Formula  System  Theory  Remark  ¹⁷O quadrupolar coupling constant C_Q [MHz]
amorphous InGaZnO4 of low density (5.24 g/cm³)  O atom (bonded to 1 In, 1 Ga and 1 Zn; 2.97 Å from the defect) at an O vacancy holding two H (charge 0; as two H on metals; the missing O was bonded to 2 In and 2 Zn; nearest metals Zn at 2.1 Å, In at 2.2 Å, Zn at 2.6 Å, In at 3.2 Å and Ga at 3.4 Å)  LAK on r2SCAN geometries  such values missed their lab check; a learned potential made the glass; includes a lasting rearrangement of the glass  5.23